{"compound": "gaseous VCp2", "method": "PBE0-D3(BJ)", "distance from the central V to the ligand C atom [Å]": 2.267, "central V atomic charge from intrinsic atomic orbitals [e]": 1.01, "QTAIM atomic charge q(V) at the central atom [e]": 1.24}
{"compound": "gaseous V(iBu)Cl3", "method": "PBE0-D3(BJ)", "distance from the central V to the ligand C atom [Å]": 1.971, "shortest V-Cl distance, centre to ligand [Å]": 2.147, "largest V-Cl separation between central V and a ligand Cl [Å]": 2.167, "central V atomic charge from intrinsic atomic orbitals [e]": 1.19, "QTAIM atomic charge q(V) at the central atom [e]": 1.79}
{"compound": "gaseous VMe2⁻", "system": "quintet, anion of: dimethylvanadium", "method": "ωB97X-D3(BJ)", "distance from central V to ligand C [Å]": 2.163, "C–V–C angle [degrees]": 122}
{"compound": "gaseous V(iPr)Cl3", "system": "name: trichloro(isopropyl)vanadium", "method": "ωB97X-D3(BJ)", "distance from central V to ligand C [Å]": 1.963, "shortest center-to-ligand V-Cl distance [Å]": 2.138, "center-to-ligand d_max(V–Cl) [Å]": 2.154, "smallest C–V–Cl bond angle [degrees]": 99, "largest angle subtended at V by C and Cl [degrees]": 107, "minimum Cl-V-Cl angle [degrees]": 110}
{"compound": "gaseous VMe⁺", "system": "quartet, cation of: methylvanadium", "method": "ωB97X-D3(BJ)", "remark": "a structure keeps a stray imaginary mode", "distance between the vanadium and carbon atoms [Å]": 2.033}
{"compound": "gaseous V(nPr)Cl3", "method": "PBE0-D3(BJ)", "distance from the central V to the ligand C atom [Å]": 1.969, "shortest V-Cl distance, centre to ligand [Å]": 2.146, "largest V-Cl separation between central V and a ligand Cl [Å]": 2.166, "central V atomic charge from intrinsic atomic orbitals [e]": 1.19, "QTAIM atomic charge q(V) at the central atom [e]": 1.79}
{"compound": "gaseous VCp⁺", "system": "quartet, cation of: (cyclopentadienyl)vanadium", "method": "ωB97X-D3(BJ)", "distance from central V to ligand C [Å]": 2.218}
{"compound": "gaseous VEt4", "method": "PBE0-D3(BJ)", "distance from the central V to the ligand C atom [Å]": 2.012, "central V atomic charge from intrinsic atomic orbitals [e]": 1.29, "QTAIM atomic charge q(V) at the central atom [e]": 1.69}